Calculated properties

compound & symmetry & case & theory & remark & result \\
\hline
ZrNiCuAl & F-43m, No. 216 & - & GGA-PBEsol & - & lowest Γ-point phonon frequency excluding acoustic modes (imaginary reported as negative) 121.2 1/cm; λe-ph 0.417; electron mean free path (EMFP) at 300 K 4.911 nm \\
WMoIrAl & Pmmm, No. 47 & - & PET-OMat-S (machine-learned potential) & - & lowest Γ-point phonon frequency excluding acoustic modes (imaginary reported as negative) 49.58 1/cm \\
NiSn & Cmcm & - & r²SCAN & - & lowest Γ-point phonon frequency excluding acoustic modes (imaginary reported as negative) 101.4 1/cm \\
MgSc₂ZrO₆ & R3, No. 146 & - & SevenNet-0 (machine-learned potential) & - & lowest Γ-point phonon frequency excluding acoustic modes (imaginary reported as negative) 176.6 1/cm \\
SrGa₂Bi & P4/mmm, No. 123 & in the SrSn₂Bi lattice & r²SCAN & - & lowest Γ-point phonon frequency excluding acoustic modes (imaginary reported as negative) -77.73 1/cm \\
Cs₂SN₂ & R-3m, No. 166 & - & GGA-PBEsol & - & lowest Γ-point phonon frequency excluding acoustic modes (imaginary reported as negative) 62.93 1/cm \\
SrBiAsO6 & P312 & +2.4% biaxial strain in the (0001) plane & r²SCAN & - & lowest Γ-point phonon frequency excluding acoustic modes (imaginary reported as negative) 113.3 1/cm \\
Lu₁₀CuAu & I4/mmm, No. 139 & - & GGA-PBEsol & - & lowest Γ-point phonon frequency excluding acoustic modes (imaginary reported as negative) 44.65 1/cm \\
Sr₂MnO₃ & Immm, No. 71 & -0.5% [010] uniaxial strain & rigid-ion Morse (force field) & doubtful: it relaxed to a cell whose proportions differ from the given one's by over 8% & lowest Γ-point phonon frequency excluding acoustic modes (imaginary reported as negative) -69.91 1/cm \\
chalcopyrite magnesium germanium phosphide & - & +1.6% [001] uniaxial strain & GGA-PBEsol & - & lowest Γ-point phonon frequency excluding acoustic modes (imaginary reported as negative) 98.84 1/cm; mean clamped-ion dielectric constant 9.777; mean long-wavelength refractive index 3.127 \\
CdAl₄As₄S & R3m, No. 160 & - & GGA-PBEsol & - & lowest Γ-point phonon frequency excluding acoustic modes (imaginary reported as negative) 38.67 1/cm; average lattice thermal conductivity at 300 K 16.43 W m-1 K-1; basal-plane (⊥ c) lattice thermal conductivity at T = 300 K 20.89 W m-1 K-1; average κL at 300 K (isotopically pure) 16.65 W m-1 K-1 \\
PdAuIn4 & P4/mmm & - & GGA-PBEsol & - & lowest Γ-point phonon frequency excluding acoustic modes (imaginary reported as negative) 66.54 1/cm; phonon resistivity ρph perpendicular to c at T = 300 K 6.617 uOhm cm; ρph(300 K) along c 7.202 uOhm cm; λe-ph 0.335; electron mean free path (EMFP) at 300 K 16.46 nm \\
Sn₂CGe & P3m1, No. 156 & - & GGA-PBEsol & - & lowest Γ-point phonon frequency excluding acoustic modes (imaginary reported as negative) 27.65 1/cm \\
LiHfIrGe & F-43m, No. 216 & +1.5% shear, axes [001] and [110] & GGA-PBEsol & - & lowest Γ-point phonon frequency excluding acoustic modes (imaginary reported as negative) 160.2 1/cm; mean clamped-ion dielectric constant 16.83; mean long-wavelength refractive index 4.102 \\
Ag₃CuCl₄ & I-42m, No. 121 & - & GFN1-xTB (tight binding) & - & lowest Γ-point phonon frequency excluding acoustic modes (imaginary reported as negative) 44.40 1/cm \\
TiZrMoSi₆ & P2, No. 3 & - & GGA-PBEsol & - & lowest Γ-point phonon frequency excluding acoustic modes (imaginary reported as negative) 127.3 1/cm; λe-ph 0.235; electron mean free path (EMFP) at 300 K 13.49 nm \\
Li₂AuCu₃ & P4/mmm, No. 123 & in the Pd₂AuCu₃ lattice & HSE & - & lowest Γ-point phonon frequency excluding acoustic modes (imaginary reported as negative) 74.81 1/cm \\
MgV2S4 & C2/m & on the lattice of MgV2Se4 & SevenNet-l3i5 (machine-learned potential) & - & lowest Γ-point phonon frequency excluding acoustic modes (imaginary reported as negative) 99.79 1/cm \\
Ba2SnO4 & Pbam & - & GGA-PBEsol & - & lowest Γ-point phonon frequency excluding acoustic modes (imaginary reported as negative) 65.06 1/cm; mean clamped-ion dielectric constant 4.447; mean long-wavelength refractive index 2.109 \\
Ti₂HfBi & P4/mmm, No. 123 & - & HSE12s & - & lowest Γ-point phonon frequency excluding acoustic modes (imaginary reported as negative) 99.88 1/cm \\
Ag₂BiAsO₆ & C2, No. 5 & - & optPBE-vdW & - & lowest Γ-point phonon frequency excluding acoustic modes (imaginary reported as negative) 62.22 1/cm \\
Mg₂Pd₃Zn & P4/mmm, No. 123 & - & N12 & - & lowest Γ-point phonon frequency excluding acoustic modes (imaginary reported as negative) 77.24 1/cm \\
RbAgSe & P4/nmm & - & GGA-PBEsol & - & lowest Γ-point phonon frequency excluding acoustic modes (imaginary reported as negative) 28.19 1/cm \\
WCo2Ni & I4/mmm & - & SevenNet-0 (machine-learned potential) & - & lowest Γ-point phonon frequency excluding acoustic modes (imaginary reported as negative) 136.5 1/cm \\
Rb2NaCaF6 & Fm-3m & at 3 GPa & PET-OMAD-S (machine-learned potential) & - & lowest Γ-point phonon frequency excluding acoustic modes (imaginary reported as negative) -89.97 1/cm \\
Sr₂MgSb₂ & Cmc2₁, No. 36 & -2.4% [001] uniaxial strain & r²SCAN & - & lowest Γ-point phonon frequency excluding acoustic modes (imaginary reported as negative) 61.97 1/cm \\
CaCu & Cmcm, No. 63 & in the CaAu lattice & GGA-PBEsol & - & lowest Γ-point phonon frequency excluding acoustic modes (imaginary reported as negative) 114.7 1/cm \\
VCo₃Zn₂ & P4/mmm, No. 123 & - & PET-OMat-S (machine-learned potential) & - & lowest Γ-point phonon frequency excluding acoustic modes (imaginary reported as negative) 128.1 1/cm \\
KTl₂TaO₄ & Cm, No. 8 & (001) plane strained biaxially by -1% & r²SCAN & - & lowest Γ-point phonon frequency excluding acoustic modes (imaginary reported as negative) 24.12 1/cm; mean clamped-ion dielectric constant 3.920; mean long-wavelength refractive index 1.980 \\
SnHfSi₂O₈ & Cmm2, No. 35 & - & PET-OMAD-S (machine-learned potential) & - & lowest Γ-point phonon frequency excluding acoustic modes (imaginary reported as negative) 68.89 1/cm \\
ZrRuTe & F-43m, No. 216 & - & PET-OMat-S (machine-learned potential) & - & lowest Γ-point phonon frequency excluding acoustic modes (imaginary reported as negative) 173.6 1/cm \\
Ta₃Nb₄ & I4/mmm, No. 139 & (110) plane strained biaxially by +1.5% & PET-OMat-S (machine-learned potential) & - & lowest Γ-point phonon frequency excluding acoustic modes (imaginary reported as negative) 28.59 1/cm \\